DFT results

r²SCAN+rVV10 gives the etch step (*CH2)SiF3 + HF(g) + NH3(g) → *CH3 + NH3(g) + SiF4(g) (HF breaking the last Si-C back bond, with NH3 as the proton's relay) on (101)-oriented α-cristobalite SiO2 with 4.9 single surface silanol groups per square nanometer (computational cell spanning 1.63 nm² in the surface plane) (remark: this method missed its lab check on barriers; a barrierless path may exist; a higher saddle may lie on the way; the saddle covers only a later part of the step) a transition-state energy (relative to the separated reactants) of -0.23 eV.
r²SCAN+rVV10 predicts that the etch step (*Ge)2GeBr2 + Br(g) → (*Ge)GeBr3 + *Ge• (Br• breaking the Ge-Ge back bond; once the site has reacted with 1 HBr) on Ge(100)(2×1)-H, one H atop each dimer atom (simulation cell with a 1.28 nm² cross-section parallel to the surface) (remark: this method missed its lab check on barriers; a barrierless path may exist; its electronic state is in doubt; semilocal DFT tends to lower or remove radicals' barriers; the path was followed in a higher electronic state; the saddle covers only part of the step; without the halogen atom's spin-orbit coupling) has a transition-state energy (relative to the separated reactants) of -1.13 eV.